* the reaction Mo(PhEt)* + O* → Mo* + cyclo[C(CH2CH3)(O)CHCHCHCHCH]* on Mo(321), PhEt: ethylbenzene: harmonic transition-state theory on RPBE//rev-vdW-DF2 (remark: the saddle is only one stage's, and another may be higher; the barrier may be too low, as DFT didn't follow the whole path; DFT didn't follow the whole path) log10 of the forward rate constant in s⁻¹ (200 °C, per site at unit coverages) -13.2, log10 of the forward rate constant in s⁻¹ (300 °C, per site at unit coverages) -8.7, log10 of the forward rate constant in s⁻¹ (400 °C, per site at unit coverages) -5.5, log10 of the backward rate constant in s⁻¹ (300 °C, per site at unit coverages) 4.4
* W substituting for Sc at the Σ5 (210)[001] symmetric tilt grain boundary in L1_2-Al3Sc, one solute atom per 1.12 nm²: RPBE (remark: not checked against measurements) segregation energy from a substitutional site in bulk Al3Sc (negative if bound) (most stable site) -0.40 eV
* gaseous TiF4(NHMe2), name: (dimethylamine)tetrafluorotitanium: r2SCAN-D4//ωB97X-D3(BJ) (remark: not checked against measurements) vertical ionization energy 10.61 eV, adiabatic ionization energy (the cation is in loosely held pieces) 8.57 eV, vertical electron affinity 0.29 eV, adiabatic electron affinity 0.61 eV, anion vertical detachment energy 1.32 eV
* CpTa(CO)4/SiH2I2 thermal ALD process for TaSi2 on Si-terminated TaSi2(10-12), doses: 10 Pa for 2 s then 100 Pa for 10 s, with 5 s purges: a mean-field microkinetic model on optB88-vdW//rev-vdW-DF2 (worse than guessing on published processes) (remark: this model missed its lab check; the model has no sink for the precursor's carbon, so any that stays limits growth; saturation is unsure, as dense layers rebuild the surface; no growth of TaSi2, with solid SiC favoured; that may be false, as this functional puts deposition too far uphill) net Si growth per cycle (100 °C) 0.00 atoms/nm², net Ta growth per cycle (100 °C) 0.00 atoms/nm², net Si growth per cycle (200 °C) 0.00 atoms/nm², net Ta growth per cycle (200 °C) 0.00 atoms/nm², net Si growth per cycle (300 °C) 0.00 atoms/nm², net Ta growth per cycle (300 °C) 0.00 atoms/nm²
* amorphous SiO2 film surface with an areal OH density of 4.1/nm², reaction O-H* + GeH4 → O-GeH3* + H2, 1.45 nm² cell: ωB97M-V//r2SCAN+rVV10 (remark: r2SCAN+rVV10 missed its lab check on barriers; one patch of a glass that a learned potential made; the adsorbed and transition states count from slightly different forms of the surface; the slab has a lower form) activation barrier (from the adsorbed state) 1.80 eV
* parallel bilayer of SnS2 on H-MoTe2 in AbA CaB stacking, sites lettered from the bottom, anions in capitals, strained to a common lattice: rev-vdW-DF2 (remark: not checked against measurements; rough, as the gap is nearly or fully closed) calculated band gap 0.01 eV
* one molybdenum atom on an unsupported 1H-NbS2 monolayer with a pair of sulfur vacancies stacked directly above one another in the two faces: r2SCAN+rVV10 on rev-vdW-DF2 geometries (remark: not checked against measurements; noisy, as this method makes the sheet falsely magnetic) barrier to pass through the sheet from where it lands 2.31 eV
* planar-constrained hexagonal h-AlN with 12.5% of the cations replaced by B and 12.5% by Y, stress-free, one quasi-random Al36B6Y6N48 cell: r2SCAN+rVV10 (remark: not checked against measurements) energy relative to the wurtzite phase 278.2 meV per formula unit
* zinc blende cadmium sulfide in F-43m, substitutional titanium on the cadmium site (Ti_Cd): r2SCAN (remark: the spin is unsure) unpaired electrons (charge +2) 0.0, unpaired electrons (charge +1) 1, unpaired electrons (charge 0) 2, local moment on the Ti atom (charge +1, in its PAW sphere) 0.89 μB, local moment on the Ti atom (charge 0, in its PAW sphere) 1.57 μB
* clean (001) surface of C54-TiSi2, reaction Hf(NMe2)4 → C8H23HfN4* + H* (by C-H scission; Hf(NMe2)4 = tetrakis(dimethylamido)hafnium) at a full inhibitor layer of 3-hexyne (bound by hexyne → C6H9* + H*; 2.6 per nm²), 1.57 nm² cell, gas at 10 Pa: transition-state theory on r2SCAN+rVV10 (remark: not checked against measurements; a product has no bond to the surface, and might desorb; assumes that the H is carried off; the slab has a lower form; with estimated vibrations) log10 of the net rate per site in s⁻¹, ignoring competing reactions (150 °C) -20.7, log10 of the net rate per site in s⁻¹, ignoring competing reactions (250 °C) -18.1, log10 of the net rate per site in s⁻¹, ignoring competing reactions (350 °C) -16.4
* clean Ru(0001) surface, reaction Ru(tmm)(CO)3 → Ru(tmm)(CO)2* + CO* (Ru(tmm)(CO)3 = tricarbonyl(trimethylenemethane)ruthenium) at a full inhibitor layer of bis(dimethylamino)dimethylsilane (bound by SiMe2(NMe2)2 → SiC6H17N2* + ½ H2; 1.9 per nm²), 1.57 nm² cell: r2SCAN+rVV10 (remark: not checked against measurements; the inhibitors move aside, over an unknown barrier; the top may be a constrained point on the way into the layer) transition-state energy (relative to the separated reactants) 0.68 eV, shift of the transition-state energy by the inhibitor (inhibited less uninhibited surface, each at its best site) 4.62 eV
* Cl adsorbed on clean Cu(100), coverage 15.8 nm⁻², 1.01 nm² cell: r2SCAN+rVV10 (remark: a rebuilt layer, which a real surface needn't reach; from a provisional projection) mean ICOHP of the intact back bonds to Cu before the modification (surface Cu bonded to 1 Cl of the added atoms) -0.84 eV, mean ICOHP of the intact back bonds to Cu after the modification (surface Cu bonded to 1 Cl of the added atoms) -0.84 eV
* polar o-Hf0.5Zr0.5O2 co-doped on the cation sublattice with Y (12.5%) and Nb (12.5%), stress-free, one quasi-random Hf12Zr12Y4Nb4O64 cell: r2SCAN+rVV10 effective coordination number of Nb 6.3, mean bond length of Nb 2.036 Å, effective coordination number of O 3.3, mean bond length of O 2.130 Å
* rutile TiO2 with 2 Al for Ti and 1 O vacancy in 16 formula units, lowest arrangement found, (100) film at 0% biaxial strain, space group Fmm2, the ideal rutile cell's axes, single domain at 0 K and fixed strain: r2SCAN+rVV10 with PBEsol's Born charges and ε∞ (remark: this method missed its lab check; functionals give different space groups; the cell is polar, so this may be a frozen ferroelectric's response; undoped rutile TiO2 comes out much too soft) lowest principal static permittivity 63.2, middle principal static permittivity 128, highest principal static permittivity 950
* one Sb atom on free-standing monolayer 1T-HfS2 with one S vacancy in the upper face: HSE06+rVV10 on r2SCAN+rVV10 geometries (remark: the same calculation in r2SCAN+rVV10 missed its lab check; may not be converged) binding energy (at its deepest site, against the free atom, positive if bound) 3.64 eV, energy relative to the free atom (at the transition state for passing through) 1.11 eV, energy relative to an adatom on the pristine sheet (at its deepest site) -3.05 eV, energy relative to an adatom on the pristine sheet (at the transition state for passing through) 1.70 eV
* CH3CH(CH2)NCHCNCCH2* → CH3CH(CH2)NCHCNC* + CH2* over Ni-terminated δ-Ni2Si (100) (b < a < c): r2SCAN+rVV10//rev-vdW-DF2 (remark: not checked against measurements) reaction energy (each species adsorbed separately) 0.43 eV
* a-InGaZnO (In:Ga:Zn = 2:1:1), Zn atom (neighbours O at 1.90, 1.91, 2.05 and 2.31 Å; nearest metal Ga at 3.21 Å; 3.06 Å from the defect) at an O vacancy (charge +2; the missing O was bonded to 3 In and 1 Zn; nearest metals In at 2.1 Å, In at 2.4 Å, Zn at 2.5 Å, In at 2.8 Å and Zn at 3.1 Å): HSE06 on r2SCAN geometries (remark: such values missed their lab check; a learned potential made the glass; includes a lasting rearrangement of the glass) quadrupole coupling C_Q of ⁶⁷Zn 32.7 MHz, field-gradient asymmetry η 0.83
* Ru-Al compound Ru2Al3 in I4/mmm, off-center F on the Al site, the 2a Al site: RPBE (remark: not checked against measurements) formation energy relative to that of F's most stable site (extreme Ru-rich limit, where a native defect costs no energy) 1.94 eV, formation energy relative to that of F's most stable site (extreme Al-rich limit, where a native defect costs no energy) 5.17 eV, formation energy relative to that of F's most stable site (chemical potentials midway between their two extremes) 3.44 eV
* fluorinated m-HfO2(-111) at a coverage of 18.3 F atoms nm⁻², Si atom (bonded to N and 3 C) of intact adsorbed SiMe3(NMe2), coverage 0.76 per nm²: HSE06 ΔSCF on r2SCAN+rVV10 geometries (remark: not checked against measurements; the surface is metastable, as it has a lower form; a bond of the surface opens) core-level Si 2p3/2 binding-energy shift (relative to Si bonded to N and 3 C in gaseous SiMe3(NMe2)) 2.31 eV
* the gas-phase dissociation Ti(iPr)Cl3⁻ → Ti(iPr)Cl2⁻ (rearranged) + Cl: ωB97M-V//ωB97X-D3(BJ) (remark: not checked against measurements) dissociation energy at 0 K 4.99 eV
* clean Co(0001) surface, reaction [C6H17N2Si]* + CoCp2 → C5H5* + [C6H17N2Si]Co(C5H5)* (CoCp2 = bis(cyclopentadienyl)cobalt) at a full inhibitor layer of bis(dimethylamino)dimethylsilane (bound by SiMe2(NMe2)2 → SiC6H17N2* + ½ H2; 0.7 per nm²), 1.47 nm² cell: rev-vdW-DF2//r2SCAN+rVV10 (remark: not checked against measurements) transition-state energy (relative to the separated reactants) 0.30 eV, activation barrier (from the adsorbed state) 1.35 eV, reaction energy (from the separated reactants to the adsorbed products) -0.67 eV
* C interstitial within a freestanding 1T-HfS2 monolayer: HSE06 (remark: the carrier is lower when delocalised; the same atoms are lower as another defect; such values missed their lab check) transition level above valence band (0/-1) 2.53 eV, transition level below conduction band (0/-1) -0.35 eV, transition level relative to the vacuum level (0/-1) -4.53 eV
* H3PO4-promoted aqueous-phase hydrolysis of the Si-O linkage in the Si(OSiH3)2Cl-OSiH3 cluster representing SiO2, 3 further explicit waters, etchant at 1 mol/L, an alternative to the lowest path found, associative path: r2SCAN-D4/SMD//B3LYP-D4 (remark: this method missed its lab check; a structure keeps a stray imaginary mode) Gibbs energy barrier at 25 °C (largest rise from the reactants or any minimum reached first) 71.5 kJ/mol
* amorphous InGaZnO4 of low density (5.53 g/cm³), In atom (bonded to 6 O; 2.85 Å from the defect) at interstitial H (charge -1; as a hydroxyl; nearest metals Ga at 2.4 Å, Ga at 2.5 Å, Zn at 2.5 Å, Zn at 2.7 Å and In at 2.9 Å): LAK on r2SCAN geometries (remark: such values missed their lab check, which had only other elements; a learned potential made the glass; metals trap two of the electrons, and in HSE06 such forms are almost never as stable as charge +1; includes a lasting rearrangement of the glass) quadrupole coupling C_Q of ¹¹⁵In -159 MHz